zircon-type yttrium orthovanadate, (110) facet, 10.0 Å thin film by PBEsol → surface energy σ 0.81 J m⁻²
MgAu2TiGe2 (space group R3m), (11-20) facet, 4.3 Å thin film by RPBE → IP 4.37 eV
Al3InBP5 (space group Cm) by r2SCAN → hole effective mass m_h* harmonically averaged over directions 0.336 m_0
GeSb2Se2Te2, As at the Te position (site 1 of 2) in a sheet, 1-in-8 replacement by LDA → theoretical largest energy gap near the Fermi level 0.632 eV, theoretical energy separation between the highest filled and lowest empty states 0.000 eV
RuO2 (ruthenium(IV) oxide) (space group P4_2/mnm), (100) facet, 11.2 Å thin film by PBE (remark: doubtful: it includes the strain energy of another functional's geometry) → surface energy σ 1.37 J m⁻²
ordered Mg0.75Zn0.25O (space group C2/m), (010) facet, 6.0 Å thin film by HSE06@PBE → theoretical lowest direct band-gap energy E_dir 3.220 eV
RbRu2Ge2 (space group Fddd), (010) facet, 10.6 Å thin film by optB88-vdW (remark: doubtful: it includes the strain energy of another functional's geometry) → surface energy σ 1.31 J m⁻²
ordered Sc3Ga0.5Al1.5BN6 (space group P31m) by SevenNet-0 (machine-learned potential) → frequency of the highest optical mode at Γ in the computed cell 983.7 1/cm
wurtzite cadmium selenide, (11-20) facet, 6.4 Å thin film by r2SCAN → EA 3.93 eV; vs experiment: CdSe (wurtzite, P63mc): electron affinity = 4.95 eV (300 K)
cubic Laves phase ScNi2, Hf at the Sc position, with 25% hafnium by PBE (remark: doubtful: the average over energy may be far from the value at the Fermi level itself, and can even change the other way) → density of states N(E) averaged over approximately E_F ± 0.4 eV 0.759 states/eV per atom
GaPSe4 (space group I-4) by revPBE → theoretical lowest direct band-gap energy E_dir 1.872 eV
GaBP2 (space group R3m), In substituting for Ga, 1 in 7 by LDA (remark: doubtful) → theoretical largest energy gap near the Fermi level 0.345 eV, theoretical energy separation between the highest filled and lowest empty states 0.345 eV
SrNi2Ge2 (space group I4/mmm), (101) facet, 7.7 Å thin film by PBEsol → density of states N(E) averaged over approximately E_F ± 0.2 eV 0.597 states/eV per atom
ZrMo2N3 (space group Cmc2_1) by r2SCAN → ΔE_f -0.90 eV per atom
ordered Sn0.5Ge0.5Bi2Te4 (space group P-1), Br at the Te position (site 2 of 4), 1-in-16 replacement by r2SCAN+rVV10 → a 4.412 Å, cell parameter along the b axis 7.578 Å, c 14.20 Å, average distance from the dopant site to its 3 nearest neighbors 3.097 Å, volume change per atom -0.070 %
L12 NbCo3 (space group Pm-3m), neutral Nb vacancy, 32-atom cell, Co-rich by PBEsol → formation enthalpy 3.48 eV
MgZnSe2 (space group P63mc) by GLLB-SC → theoretical lowest direct band-gap energy E_dir 2.802 eV
YScN2 (space group P-1), neutral Sc on the Y site (site 2 of 2), 24-atom simulation cell by LDA → theoretical energy separation between the highest filled and lowest empty states 0.000 eV
A-type lutetia, (0001) facet, 11.4 Å thin film by PBEsol → surface energy σ 0.87 J m⁻²
cesium hexaiodostannate double perovskite, (111) facet, 13.3 Å thin film by PET-OMAD-S (machine-learned potential) → surface energy σ 0.04 J m⁻²
ordered Hf0.75Zr0.25O2 (space group Pmm2), vanadium at the Hf position (site 2 of 2), 1-in-6 replacement by PBE → a 3.539 Å, cell parameter along the b axis 7.245 Å, c 5.265 Å, average distance from the dopant site to its 4 nearest neighbors 1.852 Å, volume change per atom -0.495 %
MgCdI4, neutral I vacancy (next to 2 Cd and 1 Mg) in a sheet, 36-atom cell by PBEsol → vacuum work function 3.75 eV
Pd2Ge (space group P31m), Ga at the Ge position (site 1 of 2), 1-in-9 replacement by r2SCAN → density of states N(E) averaged over approximately E_F ± 0.4 eV 0.253 states/eV per atom
ordered Hf1.5Ti1.5N2O3 (space group Amm2), neutral Hf on the Ti site (next to 2 N and 4 O), vs. pure elements, 48 atoms/cell by r2SCAN (remark: doubtful) → formation enthalpy -1.00 eV
TiNbC2 (space group R-3m), (10-10) facet, 4.5 Å thin film by r2SCAN (remark: doubtful: it includes the strain energy of another functional's geometry) → surface energy σ 4.12 J m⁻²
L10 NiPt (space group P4/mmm), (101) surface, 13.0 Å film by PBE → surface energy σ 1.67 J m⁻²
1T-HfSe2 (space group P-3m1), sheet, 4 layers by LDA (remark: doubtful: the gap is so narrow that the bands may be inverted) → electron effective mass m* 0.33 m_0
CaBi2 (space group Cmcm), (001) facet, 9.0 Å thin film by LDA → density of states N(E) averaged over approximately E_F ± 0.2 eV 0.501 states/eV per atom
HfWO4 (space group P2_1), neutral O vacancy (site 4 of 4), vs. pure elements, 24 atoms/cell by PBEsol → formation enthalpy 5.63 eV
CoNiAl2 (space group P4/mmm) by PBEsol → a 2.825 Å, c 5.766 Å
ordered Ge1.5Si1.5N4 (space group R-3m) by PBE → a 5.695 Å, c 13.94 Å, ρ 5.268 g/cm3, mean nearest-neighbor separation 1.850 Å, Si–neighbour distance averaged over the 4 closest atoms 1.848 Å
cubic dititanium carbide, B at the C position, with 25% boron by RPBE → density of states N(E) averaged over approximately E_F ± 0.4 eV 0.630 states/eV per atom